Calculated properties

With HSE06, we obtain for a Be-for-Si substitution complexed with a P-for-C substitution in 4H-SiC (lowest-energy configuration for each charge state) (remark: it may have changed its form; not checked against measurements) a strain-induced shift in formation energy under +2% in-plane biaxial strain on (001), charge state q = 0 of -405 meV.